low-cristobalite SiO2(101) (single-silanol coverage: 4.9 nm⁻²), band of the symmetric C-H stretch of CH2 bonded to C and Zn (one mode per cell) at the reacting site after the step Hf-O-H* + ZnEt2 → Hf-O-ZnEt* + C2H6 (earlier: HfCl4 binds at O-H and loses Cl as HCl, then H2O replaces the grafted group's Cl with OH, releasing HCl (three times)), 1.6 nm² surface cell by r²SCAN+rVV10 (remark: such values missed their lab check in r2SCAN+rVV10; the product may have lower forms) -> vibrational frequency in the harmonic approximation 3013 1/cm, anharmonic wavenumber estimated from a Morse potential 2881 1/cm, ω_harm (D in place of H) 2189 1/cm